Calculated properties

* TiAu4 [Pnma], +1.5% biaxial strain in the (001) plane: HSE06 volume 17.2 Å³/atom
* monoclinic NiCo2Ti3Si3 [Cm, No. 8], biaxially strained by +0.75% in the (001) plane: r²SCAN volume 14.4 Å³/atom
* tetragonal Al3Co4Ti [I4/mmm, No. 139], at 9 GPa: r²SCAN volume 11.2 Å³/atom
* tetragonal Ti3Sr2BaO9 [P4/mmm, No. 123]: MACE-MPA-0 (machine-learned potential) volume 12.5 Å³/atom
* trigonal Sn4CuAuNi2 [P-3m1, No. 164]: PET-OMat-S (machine-learned potential) volume 19.2 Å³/atom
* orthorhombic Co6NbTa [Pmm2, No. 25]: r²SCAN volume 12.3 Å³/atom
* trigonal Sn2CuPd2Au [P3m1, No. 156], uniaxial [1-100] strain of -0.5%: HSE12 volume 16.9 Å³/atom
* SnCdS2 [R-3m], at 1.5 GPa: PET-MAD-S 1.6 (machine-learned potential) volume 21.9 Å³/atom
* YPdAl5 [P4/mmm]: PET-OMat-S (machine-learned potential) volume 18.5 Å³/atom
* tetragonal BeLiNaGeSe4 [I-4, No. 82], uniaxial [001] strain of +0.5%: PBEsol volume 22.7 Å³/atom
* monoclinic Co3Ru7Nb2 [Pm, No. 6]: SevenNet-0 (machine-learned potential) volume 13.9 Å³/atom
* SnPtS2Se2 [Pm]: MACE-MPA-0+D3(BJ) (machine-learned potential) (remark: doubtful: it relaxed to a cell whose proportions differ from the given one's by over 8%) volume 22.3 Å³/atom